Calculated properties

Calculations on CaMnF6 [R-3] with r²SCAN+U yield a ρ_calc of 3.13 g/cm^3 and an energy above the convex hull of competing phases of -39 meV per atom. In experiments on CaMnF6 (R-3), the density is 3.07 g/cm³ (LiSbF6 type, powder, X-ray density).
With r2SCAN, we obtain for Ba3Mn2O8 [R-3m] a Λ_50 at 300 K (phonon BTE, r2SCAN) of 7.1 nm and a relative weight of four-phonon processes in the scattering of heat-conducting phonons at 300 K (r2SCAN Boltzmann transport) of 30.4 %.
With PBEsol, we obtain for Ca5ScO6 [C2/m] a line resistivity at 8 nm linewidth and 300 K (square cross-section) of 54.2 μΩ-cm.
Calculations on the (02-21) surface of Nb3Mo3AlSn [R3] with r²SCAN+rVV10 yield a specific surface energy of 2.79 J m-2.
Calculations on triclinic perovskite bismuth nickelate with r²SCAN+U yield a MFP above which phonons contribute half of κ_L at 300 K from the Boltzmann transport equation with r²SCAN+U of 42.9 nm, a 4-phonon to total scattering rate ratio τ_4ph⁻¹/τ_tot⁻¹ for heat-carrying modes (phonon BTE, r2SCAN+U, 300 K) of 5.8 % and a fraction of bulk lattice thermal conductivity retained at a grain size of 50 nm (300 K, r2SCAN+U) of 59.5 %.
With r2SCAN, we obtain for ZnCr2Te4 [Fd-3m] a cell volume per atom of 26.5 Å³ per atom.
With r²SCAN, with independent particles, we obtain for Sr2Au6Zn3 [R-3c] a film extinction coefficient at 365 nm of 2.05 and a 365 nm refractive index (RI) of the film of 1.26.
With r²SCAN+rVV10, we obtain for Sm(CO3)(OH) [P2_12_12_1] (remark: 4f moments left out) a magnetic moment per atom of 0.00 Bohr magnetons per atom.
Calculations on Ca2RuH6 [Fm-3m] with r2SCAN yield a shear modulus G of 45 GPa and a Young's modulus (Y) of 108 GPa.
Calculations on CaAl2Si2-type BaMg2As2 with QSGW with the vertex yield a QP energy gap at the vertex-corrected QSGW level of 2.17 eV and a minimum direct band gap from QSGW with vertex corrections of 2.65 eV.
Calculations on the (021) surface of monoclinic gadolinium molybdate with r²SCAN+U (remark: perhaps lowered by a distortion) yield a specific surface energy of 0.58 J m-2.
Calculations on Sc4NiPt2 [I4/mmm] with r2SCAN (remark: the magnetic order is undecided) yield a max. atomic moment of 0.36 μ_B, a μ_0M of 0.00 T, an absolute value of the spin polarization at E_F of 0.00 % and an energy change from FM to the most stable non-FM ordering of -2 meV per magnetic atom.
With Boltzmann equation in r²SCAN, with Ba's mass set to 24, we obtain for BaNiO3 (barium nickelate) [P6_3cm] (temperature: 300, grain: 20, mass of: Ba, mass: 24.0) an average lattice thermal conductivity at 300 K (BTE, r2SCAN) with the atomic mass of one element changed of 12.17 W/(m·K), a lattice thermal conductivity along the most conductive direction at 300 K (BTE, r2SCAN, atomic mass of one element changed) of 28.26 W/(m·K), a r2SCAN BTE phonon thermal conductivity κ_ph in the direction of poorest heat conduction at 300 K, with one element assigned a different mass of 4.12 W/(m·K), a r2SCAN-BTE phonon thermal conductivity anisotropy factor (highest/lowest direction) at 300 K after changing the atomic mass of one element of 6.86, a mean phonon thermal conductivity of the isotopically pure crystal at 300 K from the Boltzmann transport equation in r2SCAN, with the mass of one element altered of 12.56 W/(m·K) and a mean phonon Γ/ω at 300 K (r2SCAN BTE, atomic mass of one species altered) of 1.49 %.
Calculations on ZrNbP [Pnma] with r²SCAN, from the optical spectrum yield an intraband plasma energy ħω_p of 3.28 eV.
With r2SCAN, we obtain for the (212) surface of LaAgMg2F8 [I4/mmm] (remark: perhaps lowered by a distortion) a specific surface energy of 0.23 J m-2.
Calculations on the (111) surface of Sr2RuTaO6 [C2/m] with r2SCAN yield a specific surface energy of 1.42 J m-2.